First-principles data

Calculations on Ni on In's site in zinc-blende InP [F-43m] (charge -1, 2 unpaired electrons) with DFT (PBEsol) (remark: its small supercell probably lowers the symmetry; from a small supercell, whose images affect the defect strongly) yield a distance from Ni to P (the 4 nearest P) of 2.25 Å.